DFT results

Ga2AlAs2Sb (P3m1), (11-20) surface, 8.2 Å film by hybrid DFT (HSE06) -> calculated band-gap energy 1.52 eV